DFT results

| formula | case | method | Mg Hirshfeld charge [e] | Hirshfeld charge on each methanethiolato ligand [e] |
|---|---|---|---|---|
| gaseous Mg(SMe)2 | name: bis(methanethiolato)magnesium | ωB97X-D3(BJ) | 0.62 | -0.31 |